According to r2SCAN meta-GGA, intermetallic PtIn4Ga (space group I41/amd, no. 141) has a density of states at the Fermi level of 0.34 per eV per atom.
At the r2SCAN meta-GGA level, SrCa2Ir (space group Cmcm) shows a density of states at the Fermi level of 0.55 per eV per atom.
At the r2SCAN meta-GGA level, Sc3Ru5Si2 (scandium ruthenium silicide) (space group P4/mbm, no. 127) shows a density of states at the Fermi level of 0.72 per eV per atom.
According to r2SCAN meta-GGA, intermetallic Sc2Zr4Ti (space group R3m, no. 160) has a density of states at the Fermi level of 1.03 per eV per atom.
According to r2SCAN meta-GGA, Ta4Mn2Si5 (space group Ibam) has a density of states at the Fermi level of 0.38 per eV per atom.
At the r2SCAN+rVV10 level, K7Pt4(CN)16·6H2O (space group P-1, no. 2) shows a density of states at the Fermi level of 0.016 per eV per atom.
At the r2SCAN meta-GGA level, LaPdHg (space group P-62m) shows a density of states at the Fermi level of 0.70 per eV per atom.
According to r2SCAN+U, BiWO2 (bismuth tungsten oxide) (space group R-3m, no. 166) has a density of states at the Fermi level of 0.13 per eV per atom.